1. CoPdZrSi2 (cobalt palladium zirconium silicide) (F222, #22): DFT (r2SCAN) density of electronic states g(E) within roughly 0.4 eV on either side of the Fermi level 0.582 states/eV per atom
2. GaAl2P2As (I4mm, #107): hybrid DFT (HSE06) (remark: doubtful: it includes the strain energy of another functional's geometry) ΔH_f -0.21 eV per atom